With PBEsol, we obtain for TaTi2C2Si (space group P3m1) a lattice constant a of 3.075 angstrom and a c-axis lattice parameter of 17.66 angstrom.
With PBE, we obtain for the (11-20) facet of trigonal GaAl2AsSb2 (space group P3m1) (thickness t = 4.3 Å) an ionisation energy of 5.2 eV.
Calculations on orthorhombic Hf-Ti-Ni-Al compound Hf3Ti3NiAl2 (space group Amm2) with SCAN yield a DOS within ~0.4 eV of EF of 0.946 states/eV per atom.
With rev-vdW-DF2, we obtain for a 2D sheet of tetragonal Fe2PBr (space group P4mm) (2L) an energy of cleavage of 0.5 J m⁻².
Calculations on a Li-on-Pd substitution (4-fold site) in tetragonal lanthanum palladium antimonide LaPd2Sb2 (space group P4/nmm) (Li doping level: 12.5%) with PBEsol (remark: doubtful: the average over energy may be far from the value at the Fermi level itself, and can even change the other way) yield a DOS within ~0.4 eV of EF of 0.391 states/eV per atom.
With PBEsol, we obtain for the (111) surface of Au3Cu (space group Pm-3m) (4.6 Å film) a mean NN distance of 2.694 angstrom, a slab thickness between the outermost nuclei of 2.432 angstrom and a shortest nearest-neighbor distance of 2.694 angstrom.
With PBEsol+D3(BJ), we obtain for a 2D sheet of monoclinic aluminum bromide AlBr3 (space group C2/m) (2L) an electron affinity of 2.8 eV.
Calculations on a Ge-on-Al substitution in B2 IrAl (1 of 16 replaced) with PET-OMAD-S (machine-learned potential) yield an energy of substitution of 1.9 eV.